Simulation summary

- LiN3 (C2/m): HSE06 E_f -0.04 eV/atom [experiment: formation enthalpy = 10.8 kJ/mol (298 K)]